Computed values

an adlayer of atomic Zn on Ni(111), 0.85 nm² cell
functional: rev-vdW-DF2
remark: lies above a mixture of thinner and denser layers in rev-vdW-DF2
work function at an adsorbate density of 4.7 nm⁻²: 4.66 eV
layer-averaged Bader charge of the adsorbates at a surface density of 4.7 nm⁻²: 0.15 e
work function at an adsorbate density of 7.1 nm⁻²: 4.57 eV
layer-averaged Bader charge of the adsorbates at a surface density of 7.1 nm⁻²: 0.14 e
work function at an adsorbate density of 9.4 nm⁻²: 4.40 eV
layer-averaged Bader charge of the adsorbates at a surface density of 9.4 nm⁻²: 0.13 e

adlayer of MeCp on Al/Sc-terminated Al3Sc(111), simulation cell of 2.03 nm² in the surface plane
functional: rev-vdW-DF2
remark: the surface itself rearranges
work function at an adsorbate density of 3.9 nm⁻²: 3.75 eV
layer-averaged Bader charge of the adsorbates at a surface density of 3.9 nm⁻²: -0.69 e

RhAl (Pm-3m), free-standing 1.2 nm diameter [110] nanowire, 36 atoms per repeat, as Al18Rh18
functional: RPBE on rescaled r2SCAN geometries
remark: this method missed its lab check on elements' work functions
WF: 4.13 eV

Fe(100) substrate with a pseudomorphic Ir coating, 2 atomic layers
functional: r2SCAN+rVV10
work function (WF): 5.76 eV
minimum interatomic distance between the first monolayer and substrate Fe: 2.57 Å
Bader charge per atom in the first layer: -0.34 e
unsigned Hirshfeld spin moment per atom in the outermost layer: 0.61 μB
ε_d − E_F (top layer): -1.88 eV